First-principles data

1. 24R-silicon carbide (No. 160), -1.5% biaxial strain in the (0001) plane: PBEsol lattice constant a 3.035 Å, lattice parameter c 60.64 Å, crystal density 3.304 g/cc, average distance from each atom to its closest neighbor 1.866 Å, shortest center-to-vertex distance in the Si coordination polyhedron 1.865 Å, largest Si–ligand distance in the first coordination shell 1.890 Å [observed: unstrained SiC (27R, R3m): a = 3.08, c = 68 Å; unstrained SiC (phase not stated): density 3.2 g/cm³ (fibre)]